Calculated properties

Task: estimate the BLYP result for the (10-10) face of rhombohedral AgCo (space group R-3m) (6.2 Å film).
Answer: magnetic moment 0.86 μB per atom

Task: estimate the WC result for the (001) face of tetragonal GaIn2 (space group I4/mmm) (18.9 Å film).
Answer: E_vac − E_F 4.05 eV

Task: estimate the LDA result for carbon replacing nitrogen (C_{N}) in antiperovskite AlMn3N (25% C).
Answer: mean density of states in a window of roughly ±0.4 eV centred on E_F 0.856 states/eV per atom, spin polarization ratio near the Fermi energy -14.31 %, total magnetization of the cell 11.36 μ_B and largest atomic spin magnetic moment 0.979 μ_B

Q: What does GGA-PBE give for the (010) surface of TiMo (space group Cmmm) (11.7 Å film)?
A: The avg. NN distance r_NN is 2.678 Å, the slab thickness between the outermost nuclei is 9.329 Å and the minimum interatomic distance is 2.674 Å.

Q: What does r²SCAN give for Al2GaPAs2 (space group P1)?
A: The harmonic average of the effective mass of holes over crystal directions is 0.255 m₀.

Task: estimate the GGA-PBEsol result for lead replacing bismuth (Pb_{Bi}) in NiAs-type platinum monobismuthide (1 in 16).
Answer: mean density of states in a window of roughly ±0.4 eV centred on E_F 0.461 states/eV per atom

Q: What does GGA-PBE give for a neutral missing vanadium atom (Va_{V}) in tetragonal FeMnV2 (space group P4/mmm) (32-atom cell) (remark: doubtful)?
A: The total magnetization of the cell is 0.748 μ_B.

Q: What does PBEsol+D3(BJ) give for orthorhombic ordered In0.5Ga0.5P (space group Pmn2_1) (remark: doubtful: it includes the strain energy of another functional's geometry)?
A: The E_form is -0.21 eV atom⁻¹.

Q: What does GGA-PBE give for orthorhombic lanthanum tantalate (space group Cmc2_1)?
A: The E_form is -3.26 eV atom⁻¹.

Task: estimate the MACE-MPA-0 (machine-learned potential) result for a neutral silicon-on-molybdenum antisite defect (Si_{Mo}) in orthorhombic molybdenum disilicide (space group Fmmm) (under +0.75% of biaxial strain in the (110) plane, 27-atom cell, Si-rich).
Answer: formation energy 2.88 eV

Q: What does r²SCANh give for orthorhombic As2GaIn2P (space group Imm2) (remark: doubtful: the step to a band edge, which was taken from another method's bands, may not hold here)?
A: The calculated widest band gap in the vicinity of the Fermi level is 0.685 eV and the calculated HOMO-LUMO energy gap ΔE_HL is 0.685 eV.

Task: estimate the PET-MAD-S 1.6+D3(BJ) (machine-learned potential) result for triclinic AlAs3Ga3In2P3 (space group P1).
Answer: E_form -0.45 eV atom⁻¹